{"formula": "Ca2RhPt3As4 (calcium rhodium platinum arsenide)", "sg": "No. 115", "xc": "r2SCAN", "density [g/cm³]": 9.37}
{"formula": "C3H6N2O", "sg": "I41/a", "xc": "r2SCAN+rVV10", "density [g/cm³]": 1.55}
{"formula": "Sr2Au4Sn3Sb (strontium gold tin antimonide)", "sg": "No. 115", "xc": "r2SCAN", "density [g/cm³]": 9.40}
{"formula": "Cs3Cu2Cl5 (cesium copper chloride)", "sg": "No. 62", "xc": "r2SCAN+rVV10", "density [g/cm³]": 3.81}
{"formula": "intermetallic Y6RhIr5", "sg": "No. 65", "xc": "r2SCAN", "density [g/cm³]": 11.1}
{"formula": "Tl2PuBr6 (thallium plutonium bromide)", "sg": "No. 162", "xc": "r2SCAN+rVV10", "density [g/cm³]": 5.45}
{"formula": "Ba2Ir3PdSb4 (barium iridium palladium antimonide)", "sg": "No. 115", "xc": "r2SCAN", "density [g/cm³]": 10.2}
{"formula": "AgBi(SeO4)2", "sg": "I-4", "xc": "r2SCAN", "remark": "elastically unstable", "density [g/cm³]": 6.50}